Simulation summary

K2GeI4 (I4/mmm)
functional: GGA-PBEsol
remark: without LO-TO splitting
highest zone-center phonon: 106 cm-1

Cu2SO3 (P21/c, monoclinic), -1.6% isotropic strain within the (010) plane
functional: r²SCAN
lattice constant a: 4.173 Å
lattice constant b: 7.391 Å
lattice constant c: 9.327 Å
density: 5.110 g/cm³
mean distance to the nearest neighbour: 1.711 Å
shortest distance from S to its first shell of neighbours: 1.520 Å

lanthanum ruthenium osmium silicide (LaRuOsSi2) (I-4m2, tetragonal)
functional: HSE
bulk modulus: 136 GPa

Nb5Cd2 (I4/mmm)
functional: PET-OMat-S (machine-learned potential)
elastic constant C44: 23.27 GPa
Poisson's ratio (Hill average): 0.377
longitudinal speed of sound in a polycrystal: 4.123 km/s
transverse speed of sound in a polycrystal: 1.833 km/s
elastic Debye temperature: 229.1 K

IrIn4 intermetallic (Im-3m, cubic), at the lattice parameters of CoIn4
functional: r²SCAN
density of states within about 0.2 eV of the Fermi level: 0.730 states/eV per atom

BaPbZr2O6 (Pmm2)
functional: GGA-PBEsol
remark: doubtful
hole mass (harmonic mean over directions): 1.717 m_e

palladium niobium sulfide (PdNb2S6) (C2/m, monoclinic), ε_biax = +2.4% in the (010) plane, all other strains zero
functional: rVV10
density of states within about 0.2 eV of the Fermi level: 0.178 states/eV per atom
energy relative to the unstrained cell: 8.180 meV/atom
mean in-plane stress, positive in tension: 2.550 GPa

Ag4ZnMgSi2S8 (Amm2, orthorhombic)
functional: r²SCANh
computed smallest direct gap: 2.379 eV

thallium platinum fluoride (TlPtF3) (Pm-3m, cubic)
functional: GGA-PBEsol
formation energy: -1.10 eV/atom

UZnGa intermetallic (P63/mmc, hexagonal)
functional: GGA-PBEsol
density: 11.73 g/cm³
mean distance to the nearest neighbour: 2.730 Å
lattice constant a: 4.650 Å
lattice constant c: 5.643 Å
mean distance from the Zn site to its 11 nearest neighbours: 2.899 Å

Ni3AgCuGa3 intermetallic (Pmm2, orthorhombic)
functional: r²SCAN
volume: 13.0 Å³/atom

Co2P2O7 (C2/m, monoclinic)
functional: r²SCAN
lattice constant a: 6.506 Å
lattice constant b: 8.333 Å
lattice constant c: 4.471 Å
density: 4.104 g/cm³
mean distance to the nearest neighbour: 1.622 Å
β of the conventional cell: 103.0 °

PdO2F (C2221, orthorhombic), ε_biax = +3% in the (010) plane, all other strains zero
functional: r²SCAN
density of states within about 0.2 eV of the Fermi level: 0.515 states/eV per atom
energy relative to the unstrained cell: 10.30 meV/atom
mean in-plane stress, positive in tension: 4.074 GPa

aluminum nitride (AlN), shear strain of +1.5% between the [1-100] and [11-20] directions
functional: HSEsol
computed smallest direct gap: 5.574 eV
hole mass (harmonic mean over directions): 0.669 m_e
observed: unstrained AlN (wurtzite, P63mc): band gap = 6.28 eV (300 K)

KNa3I4 (Cmmm)
functional: HSE
computed smallest direct gap: 4.561 eV

yttrium ruthenium tin germanide (Y3RuSn3Ge2) (P-62m, hexagonal)
functional: optB88-vdW
formation energy: -0.52 eV/atom

calcium magnesium fluoride (CaMgF4) (Cmcm, orthorhombic)
functional: GGA-PBEsol
volume: 13.1 Å³/atom

C10H9BrClNO2 (P21, monoclinic), external pressure of 4 GPa
functional: HSE06+D3
longest distance from C to its first shell of neighbours: 1.490 Å
change in volume: -15.43 %

manganese zirconium oxide (MnZrO3) (R3c, rhombohedral)
functional: GGA-PBEsol
largest spin moment on one atom: 4.282 μB

iron germanide (Fe3Ge) (Fm-3m, cubic)
functional: PBEsol+DMFT
largest lasting moment of a d shell in the paramagnet: 2.352 μB
largest instantaneous moment of a d shell: 2.608 μB

Ge2Mg2S3Te (Cm)
functional: GGA-PBEsol
volume: 20.6 Å³/atom

Cd3AsCl3 (Pm)
functional: PET-OMAD-S (machine-learned potential)
bulk modulus: 22 GPa

CrB-type YGe
functional: r²SCAN
transverse speed of sound in a polycrystal: 3.139 km/s
elastic Debye temperature: 365.1 K

Fe13CoIr2 intermetallic (P4/mmm, tetragonal)
functional: optB86b-vdW+SOC
magnetic moment: 2.16 μB/atom

AlMo intermetallic (I41/amd, tetragonal)
functional: PBEsol+SOC
density of states within about 0.4 eV of the Fermi level: 0.356 states/eV per atom
energy relative to the C2/m structure: -54.65 meV/atom

yttrium bromide (YBr3) (Pmmn, orthorhombic)
functional: r²SCAN
electron effective mass: 0.88 m_e

AuCu2Al3 (P4/mmm)
functional: EAM (force field)
volume: 15.7 Å³/atom

Ni5GaAs (P4/mmm)
functional: r²SCAN
formation energy: -0.29 eV/atom

LaSc2Si4 (Immm), -1.5% biaxial strain in the (001) plane
functional: SG4
density of states within about 0.2 eV of the Fermi level: 0.424 states/eV per atom
energy relative to the unstrained cell: 6.600 meV/atom
mean in-plane stress, positive in tension: -3.730 GPa

WSnS3Se (R3m, rhombohedral)
functional: r²SCAN
remark: doubtful: it includes the strain energy of another functional's geometry
formation energy: -0.40 eV/atom

C12H12Cl4N2Pd (P-1, triclinic)
functional: vdW-DF3-opt2
electron effective mass: 1.01 m_e

Pb2SSe (P4/mmm, tetragonal)
functional: LDA
volume: 25.8 Å³/atom